Formula	System	Theory	Remark	Result
gaseous NbOBr2	name: dibromooxoniobium	PBE0-D3(BJ)//ωB97X-D3(BJ)	not checked against measurements	vertical ionization energy 8.83 eV; adiabatic ionization energy 8.44 eV; vertical electron affinity 2.03 eV; adiabatic electron affinity 2.27 eV; anion vertical detachment energy 2.52 eV
gaseous Rh(N2)	name: (dinitrogen)rhodium	ωB97M-V//ωB97X-D3(BJ)	not checked against measurements	vertical ionization energy 7.36 eV; adiabatic ionization energy 7.20 eV
gaseous AlH2(OtBu)	name: (tert-butoxo)dihydridoaluminium	ωB97M-V//ωB97X-D3(BJ)	not checked against measurements	vertical ionization energy 10.01 eV; adiabatic ionization energy 9.28 eV
gaseous AlH(OH)	name: hydrido(hydroxo)aluminium	ωB97M-V//ωB97X-D3(BJ)	not checked against measurements	vertical ionization energy 7.80 eV; adiabatic ionization energy 6.95 eV; vertical electron affinity 0.83 eV; adiabatic electron affinity 1.12 eV; anion vertical detachment energy 1.49 eV
gaseous RuO2F	name: fluorodioxoruthenium	B2GP-PLYP-D3(BJ)//ωB97X-D3(BJ)	not checked against measurements; the double hybrid and the other functionals disagree; spin-contaminated	vertical ionization energy 12.23 eV
gaseous GaClBr2	name: dibromochlorogallium	r²SCAN-D4//ωB97X-D3(BJ)	this method's mean absolute error is over its lab check's limit	vertical ionization energy 10.45 eV
gaseous AsCl2(NHMe)	name: dichloro(methylamino)arsine	ωB97M-V//ωB97X-D3(BJ)	not checked against measurements	vertical ionization energy 9.79 eV; adiabatic electron affinity 1.42 eV; anion vertical detachment energy 3.02 eV
gaseous SnH2(CF3)	name: dihydrido(trifluoromethyl)tin	CCSD(T)//ωB97X-D3(BJ)	not checked against measurements	vertical ionization energy 8.96 eV; adiabatic ionization energy 8.05 eV; vertical electron affinity 1.98 eV; adiabatic electron affinity 2.66 eV; anion vertical detachment energy 3.19 eV